When Y₂Pd₃ (Immm) is calculated with r2SCAN meta-GGA, the Im ε_inter at ħω = 3 eV is 11 and the Im ε_inter at ħω = 5 eV is 7.9.
We ran r2SCAN meta-GGA on TaPd₇ (I4/mmm) and found that its Im ε_inter at ħω = 3 eV is 18 and its Im ε_inter at ħω = 5 eV is 6.0.
We ran r2SCAN meta-GGA on La2RuPd3Ge4 (P-4m2) and found that its Im ε_inter at ħω = 3 eV is 8.5 and its Im ε_inter at ħω = 5 eV is 8.3.
We ran r2SCAN meta-GGA on Sr₂LaPtO₆ (Fm3̄m) and found that its Im ε_inter at ħω = 0.5 eV is 0.91, its Im ε_inter at ħω = 0.75 eV is 0.20, its Im ε_inter at ħω = 1 eV is 0.12, its Im ε_inter at ħω = 1.25 eV is 0.30, its Im ε_inter at ħω = 1.5 eV is 0.46 and its Im ε_inter at ħω = 2 eV is 1.1.
When La₃Pt₄Al₇ (C2/m) is calculated with r2SCAN meta-GGA, the Im ε_inter at ħω = 0.5 eV is 77, the Im ε_inter at ħω = 0.75 eV is 56, the Im ε_inter at ħω = 1 eV is 43, the Im ε_inter at ħω = 1.25 eV is 38, the Im ε_inter at ħω = 1.5 eV is 31 and the Im ε_inter at ħω = 2 eV is 19.
We ran r2SCAN meta-GGA on TaRh2 (Pnma) and found that its Im ε_inter at ħω = 3 eV is 24 and its Im ε_inter at ħω = 5 eV is 16.
When Zr₈Ge₂C₃N₃ (P3̄m1) is calculated with r2SCAN meta-GGA, the Im ε_inter at ħω = 0.5 eV is 79, the Im ε_inter at ħω = 0.75 eV is 43, the Im ε_inter at ħω = 1 eV is 36, the Im ε_inter at ħω = 1.25 eV is 32, the Im ε_inter at ħω = 1.5 eV is 25 and the Im ε_inter at ħω = 2 eV is 21.
When Nb3W2Mo (Imma) is calculated with r2SCAN meta-GGA, the Im ε_inter at ħω = 0.5 eV is 51, the Im ε_inter at ħω = 0.75 eV is 31, the Im ε_inter at ħω = 1 eV is 26, the Im ε_inter at ħω = 1.25 eV is 25, the Im ε_inter at ħω = 1.5 eV is 27 and the Im ε_inter at ħω = 2 eV is 18.
We ran r2SCAN meta-GGA on MgNiIrSn (F-43m) and found that its Im ε_inter at ħω = 0.5 eV is 52, its Im ε_inter at ħω = 0.75 eV is 18, its Im ε_inter at ħω = 1 eV is 13, its Im ε_inter at ħω = 1.25 eV is 11, its Im ε_inter at ħω = 1.5 eV is 10 and its Im ε_inter at ħω = 2 eV is 13.
We ran r2SCAN meta-GGA on RuAgZn (P4/nmm) and found that its Im ε_inter at ħω = 0.5 eV is 18, its Im ε_inter at ħω = 0.75 eV is 29, its Im ε_inter at ħω = 1 eV is 44, its Im ε_inter at ħω = 1.25 eV is 52, its Im ε_inter at ħω = 1.5 eV is 47 and its Im ε_inter at ħω = 2 eV is 28.
We ran r2SCAN meta-GGA on YZrNi₄ (F4̄3m) and found that its Im ε_inter at ħω = 0.5 eV is 60, its Im ε_inter at ħω = 0.75 eV is 82, its Im ε_inter at ħω = 1 eV is 38, its Im ε_inter at ħω = 1.25 eV is 40, its Im ε_inter at ħω = 1.5 eV is 51 and its Im ε_inter at ħω = 2 eV is 26.
When La₃Ni₇Cu₂ (R3̄m) is calculated with r2SCAN meta-GGA, the Im ε_inter at ħω = 3 eV is 16 and the Im ε_inter at ħω = 5 eV is 7.4.
We ran r2SCAN meta-GGA on Y₂PdPt₃Al₄ (P4̄m2) and found that its Im ε_inter at ħω = 3 eV is 5.8 and its Im ε_inter at ħω = 5 eV is 7.3.
We ran r2SCAN meta-GGA on Ca₃RhIn (Fmmm) and found that its Im ε_inter at ħω = 0.5 eV is 47, its Im ε_inter at ħω = 0.75 eV is 30, its Im ε_inter at ħω = 1 eV is 25, its Im ε_inter at ħω = 1.25 eV is 23, its Im ε_inter at ħω = 1.5 eV is 18 and its Im ε_inter at ħω = 2 eV is 12.
We ran r2SCAN meta-GGA on Nb₅Mo₄ (I4/mmm) and found that its Im ε_inter at ħω = 3 eV is 20 and its Im ε_inter at ħω = 5 eV is 20.
When Heusler Ru2MnSi (Fm-3m) is calculated with r2SCAN meta-GGA, the Im ε_inter at ħω = 0.5 eV is 29, the Im ε_inter at ħω = 0.75 eV is 12, the Im ε_inter at ħω = 1 eV is 18, the Im ε_inter at ħω = 1.25 eV is 16, the Im ε_inter at ħω = 1.5 eV is 20 and the Im ε_inter at ħω = 2 eV is 25.
When Th₃Si₂ (P4/mbm) is calculated with r2SCAN meta-GGA, the Im ε_inter at ħω = 3 eV is 13 and the Im ε_inter at ħω = 5 eV is 7.4.
When Sc₆NiRh (I4/mmm) is calculated with r2SCAN meta-GGA, the Im ε_inter at ħω = 3 eV is 9.3 and the Im ε_inter at ħω = 5 eV is 6.9.
When NiAlTe (R3m) is calculated with r2SCAN+rVV10, the Im ε_inter at ħω = 3 eV is 11 and the Im ε_inter at ħω = 5 eV is 12.
When V₂WB₆ (P6/mmm) is calculated with r2SCAN meta-GGA, the Im ε_inter at ħω = 0.5 eV is 41, the Im ε_inter at ħω = 0.75 eV is 57, the Im ε_inter at ħω = 1 eV is 61, the Im ε_inter at ħω = 1.25 eV is 40, the Im ε_inter at ħω = 1.5 eV is 34 and the Im ε_inter at ħω = 2 eV is 16.
When TaNbRhIr (I-4m2) is calculated with r2SCAN meta-GGA, the Im ε_inter at ħω = 3 eV is 23 and the Im ε_inter at ħω = 5 eV is 12.
We ran r2SCAN meta-GGA on SrNi₃Cu₉ (C2/m) and found that its Im ε_inter at ħω = 0.5 eV is 82, its Im ε_inter at ħω = 0.75 eV is 57, its Im ε_inter at ħω = 1 eV is 40, its Im ε_inter at ħω = 1.25 eV is 26, its Im ε_inter at ħω = 1.5 eV is 22 and its Im ε_inter at ħω = 2 eV is 17.
When Sr₃Ir₂In₃ (Cmcm) is calculated with r2SCAN meta-GGA, the Im ε_inter at ħω = 3 eV is 9.1 and the Im ε_inter at ħω = 5 eV is 3.2.
We ran r2SCAN meta-GGA on Ta₆Nb (R3̄) and found that its Im ε_inter at ħω = 0.5 eV is 22, its Im ε_inter at ħω = 0.75 eV is 8.5, its Im ε_inter at ħω = 1 eV is 7.3, its Im ε_inter at ħω = 1.25 eV is 7.9, its Im ε_inter at ħω = 1.5 eV is 7.7 and its Im ε_inter at ħω = 2 eV is 6.5.